crystal	symmetry	case	theory	result
trigonal ordered WSe0.5Te1.5	P3m1	-2.4% biaxial strain in the (0001) plane, other dimensions held	DFT (PBE)	theoretical smallest direct gap 1.113 eV
orthorhombic Co2NiPt	Pmmm	-	EAM (force field)	shear modulus (Hill average) 57.41 GPa; Young's modulus (Hill average) 156.5 GPa; Poisson's ratio (Hill average) 0.363; longitudinal speed of sound in a polycrystal 4.517 km/s; transverse speed of sound in a polycrystal 2.093 km/s; elastic Debye temperature 308.5 K
trigonal SSe3TiW	P3m1	+2% biaxial strain in the (0001) plane	PBE+D3(BJ)	volume 20.4 Å³ per atom
trigonal CdSe4Y2	P3m1	at 1.5 GPa	revTPSS	theoretical band gap 0.56 eV